Calculated properties

According to DFT (r2SCAN), Ca2MgRh4P3 (P-4m2, #115) has a Ca 3d partial density of states at the Fermi level per eV per Ca atom of 0.25, a Rh 4d partial density of states at the Fermi level per eV per Rh atom of 0.39 and a P 3p partial density of states at the Fermi level per eV per P atom of 0.34.
At the r2SCAN+rVV10 level, Rb4PuO4 (C2/m, #12) shows a Pu 6d partial density of states at the Fermi level per eV per Pu atom of 0.004, a Pu 5f partial density of states at the Fermi level per eV per Pu atom of 0.094 and an O 2p partial density of states at the Fermi level per eV per O atom of 0.005.
According to DFT (r2SCAN), Mn4PdS8 (C2/m, #12) has a Mn 3d partial density of states at the Fermi level per eV per Mn atom of 0.31, a Pd 4d partial density of states at the Fermi level per eV per Pd atom of 0.50 and a S 3p partial density of states at the Fermi level per eV per S atom of 0.25.
According to DFT (r2SCAN), TaNbIrPd (Pmmm, #47) has a Ta 5d partial density of states at the Fermi level per eV per Ta atom of 0.83, a Nb 4d partial density of states at the Fermi level per eV per Nb atom of 1.04, an Ir 5d partial density of states at the Fermi level per eV per Ir atom of 0.36 and a Pd 4d partial density of states at the Fermi level per eV per Pd atom of 0.24.
According to DFT (r2SCAN), ScMg3Zr2 (C2/m, #12) has a Sc 3d partial density of states at the Fermi level per eV per Sc atom of 1.25 and a Zr 4d partial density of states at the Fermi level per eV per Zr atom of 1.23.
According to DFT (r2SCAN), CaRh2Ge2 (P4/nmm, #129) has a Ca 3d partial density of states at the Fermi level per eV per Ca atom of 0.32, a Rh 4d partial density of states at the Fermi level per eV per Rh atom of 0.42, a Ge 4s partial density of states at the Fermi level per eV per Ge atom of 0.040 and a Ge 4p partial density of states at the Fermi level per eV per Ge atom of 0.40.
According to DFT (r2SCAN), TaNb6Sb (Amm2, #38) has a Ta 5d partial density of states at the Fermi level per eV per Ta atom of 0.82, a Nb 4d partial density of states at the Fermi level per eV per Nb atom of 0.65, a Sb 5s partial density of states at the Fermi level per eV per Sb atom of 0.044 and a Sb 5p partial density of states at the Fermi level per eV per Sb atom of 0.16.
At the DFT (r2SCAN) level, La2Cu4Ga3Ge (P-4m2) shows a Ge 4p partial density of states at the Fermi level per eV per Ge atom of 0.27.
According to DFT (r2SCAN), Ta5Mo2 (C2/m, #12) has a Ta 5d partial density of states at the Fermi level per eV per Ta atom of 0.73 and a Mo 4d partial density of states at the Fermi level per eV per Mo atom of 0.51.
According to DFT (r2SCAN), Mg14ZnSi (Amm2) has a Zn 3d partial density of states at the Fermi level per eV per Zn atom of 0.008 and a Si 3p partial density of states at the Fermi level per eV per Si atom of 0.69.
According to DFT (r2SCAN), NdOs4Sb12 (Im-3, #204) has a Nd 5d partial density of states at the Fermi level per eV per Nd atom of 0.16, an Os 5d partial density of states at the Fermi level per eV per Os atom of 0.90, a Sb 5s partial density of states at the Fermi level per eV per Sb atom of 0.012 and a Sb 5p partial density of states at the Fermi level per eV per Sb atom of 0.47.
According to DFT (r2SCAN), Sc2H (Pna21) has a Sc 3d partial density of states at the Fermi level per eV per Sc atom of 0.80 and a H 1s partial density of states at the Fermi level per eV per H atom of 0.010.